Computed values

| Compound | Symmetry | Case | Theory | Remark | Result |
|---|---|---|---|---|---|
| cubic CaTiF$_{6}$ (calcium hexafluorotitanate) | Fm$\bar{3}$m | (001) in-plane biaxial strain of -1% | DFT-PBEsol | doubtful | harmonic average of the effective mass of holes over crystal directions 4.474 m0 |
| rhombohedral CdGeO$_{3}$ (cadmium metagermanate) | R$\bar{3}$c | at 5 GPa | rSCAN | - | harmonic average of the effective mass of holes over crystal directions 1.925 m0 |
| Xe | Fm-3m | at 4 GPa | r2SCAN+rVV10 | - | harmonic average of the effective mass of holes over crystal directions 0.790 m0 |
| rhombohedral SrMgSn$_{2}$O$_{6}$ | R3 | - | vdW-DF-cx | - | harmonic average of the effective mass of holes over crystal directions 3.003 m0 |
| α-GeSe | Pnma | - | rev-vdW-DF2 | - | harmonic average of the effective mass of holes over crystal directions 0.359 m0 |
| zinc-blende magnesium selenide | F$\bar{4}$3m | shear strain of +3.38% between the [001] and [110] directions | PBEsol+D3 | - | harmonic average of the effective mass of holes over crystal directions 0.520 m0; total energy per atom referenced to zero strain 2.099 meV atom⁻¹; shearing stress 0.762 GPa |
| monoclinic C$_{7}$H$_{8}$S | P2$_{1}$ | (010)-plane biaxial strain: +3.6%, cell clamped out of plane | DFT (LDA) | - | harmonic average of the effective mass of holes over crystal directions 5.371 m0 |
| tetragonal Ag$_{2}$AlGaSe$_{4}$ | I$\bar{4}$ | - | DFT-PBEsol | - | harmonic average of the effective mass of holes over crystal directions 0.221 m0; G$_{H}$ 18.44 GPa; E$_{VRH}$ 50.28 GPa; stiffness matrix element C11 80.00 GPa; stiffness matrix element C12 54.37 GPa |
| rhombohedral InBiSe$_{2}$ | R3m | uniaxial strain ∥ [1$\bar{1}$00]: +1.5% | TASK | - | harmonic average of the effective mass of holes over crystal directions 0.222 m0 |
| rhombohedral Cs$_{4}$CdSc$_{2}$Cl$_{12}$ | R$\bar{3}$m | shear strain of +1.12% between the [11$\bar{2}$0] and [1$\bar{1}$00] directions | DFT-HSE06 | doubtful | harmonic average of the effective mass of holes over crystal directions 1.992 m0 |
| In2Ge2O7 | Fd-3m | +1.5% biaxial strain in the (111) plane, other dimensions held | DFT-r2SCAN | doubtful | harmonic average of the effective mass of holes over crystal directions 1.915 m0 |
| Be2Mg3Se2Te3 | R3m | on the lattice of Be2Cd3Se2Te3 | DFT-PBEsol | - | harmonic average of the effective mass of holes over crystal directions 0.449 m0 |
| monoclinic K$_{3}$AsP$_{2}$ | C2/c | uniaxial strain ∥ [100]: +1.6% | DFT-HSE06 | doubtful | harmonic average of the effective mass of holes over crystal directions 2.361 m0 |
| orthorhombic GeH$_{3}$Cl (germyl chloride) | Cmc2$_{1}$ | (001) in-plane biaxial strain of +1% | HSE06+D3 | doubtful | harmonic average of the effective mass of holes over crystal directions 1.569 m0 |
| fergusonite lutetium tantalate | C2/c | (100) in-plane biaxial strain of +1% | DFT-PBEsol | - | harmonic average of the effective mass of holes over crystal directions 1.734 m0; total energy per atom referenced to zero strain 2.211 meV atom⁻¹; mean in-plane normal stress in the tension-positive convention 3.310 GPa |
| Ba3SSe2 | Immm | +1.5% shear strain between [001] and [100] | DFT-PBEsol | - | harmonic average of the effective mass of holes over crystal directions 0.484 m0; total energy per atom referenced to zero strain 0.981 meV atom⁻¹; shearing stress 0.616 GPa |
| Mg4ZnSe2Te3 | Cm | - | DFT-PBEsol | - | harmonic average of the effective mass of holes over crystal directions 0.585 m0 |
| C8H4N2S2 | P21/c | at 6 GPa | rVV10 | - | harmonic average of the effective mass of holes over crystal directions 1.727 m0 |
| tetragonal NaCdAsO$_{4}$ | I$\bar{4}$ | - | DFT-r2SCAN | - | harmonic average of the effective mass of holes over crystal directions 5.240 m0 |
| monoclinic Mo$_{3}$S$_{4}$Se$_{2}$ | Cm | (001)-plane biaxial strain: +3%, cell clamped out of plane | rev-vdW-DF2 | - | harmonic average of the effective mass of holes over crystal directions 0.809 m0; total energy per atom referenced to zero strain 14.74 meV atom⁻¹; mean in-plane normal stress in the tension-positive convention 4.149 GPa |
| rhombohedral UCdO$_{4}$ | - | - | PBEsol+D3(BJ) | - | harmonic average of the effective mass of holes over crystal directions 1.278 m0 |
| monoclinic KAuCdSe$_{2}$ | P2/c | - | DFT-PBEsol | - | harmonic average of the effective mass of holes over crystal directions 0.746 m0; G$_{H}$ 7.17 GPa; E$_{VRH}$ 19.33 GPa; Poisson's ratio from the Hill-averaged bulk and shear moduli 0.348; polycrystalline longitudinal sound velocity 2.256 km s⁻¹ |
| delafossite ScCuO$_{2}$ | R$\bar{3}$m | (0001)-plane biaxial strain: +4.5%, cell clamped out of plane | PBEsol+U | doubtful | harmonic average of the effective mass of holes over crystal directions 2.106 m0 |
| monoclinic In$_{2}$WO$_{6}$ | C2/m | - | DFT-r2SCAN | - | harmonic average of the effective mass of holes over crystal directions 1.534 m0 |
| GaAl4N5 | I4/m | -3% uniaxial strain along [100] | DFT-r2SCAN | - | harmonic average of the effective mass of holes over crystal directions 0.592 m0; total energy per atom referenced to zero strain 10.68 meV atom⁻¹; σ (uniaxial, tension positive) -13.87 GPa |
| cubic RbKZnS | F$\bar{4}$3m | - | MS-B86bl | - | harmonic average of the effective mass of holes over crystal directions 0.844 m0 |
| rhombohedral Y$_{4}$Ti$_{3}$O$_{12}$ | R$\bar{3}$ | - | DFT-r2SCAN | - | harmonic average of the effective mass of holes over crystal directions 1.055 m0 |
| rock-salt SrO | Fm-3m | - | optB86b-vdW | - | harmonic average of the effective mass of holes over crystal directions 0.837 m0 |
| rhombohedral Pb$_{4}$ZnSeTe$_{4}$ | R3m | - | DFT (LDA) | doubtful: the gap is so narrow that the bands may be inverted | harmonic average of the effective mass of holes over crystal directions 0.236 m0 |
| trigonal Cs$_{2}$PuCl$_{6}$ (dicesium plutonium hexachloride) | P$\bar{3}$m1 | - | DFT-r2SCAN | doubtful | harmonic average of the effective mass of holes over crystal directions 2.091 m0 |
| C18H16N4O2 | P-1 | - | r2SCAN+D3(BJ) | doubtful | harmonic average of the effective mass of holes over crystal directions 4.368 m0 |
| trigonal SiGeC$_{2}$ | P3m1 | at 8 GPa | DFT-PBEsol | - | harmonic average of the effective mass of holes over crystal directions 0.589 m0 |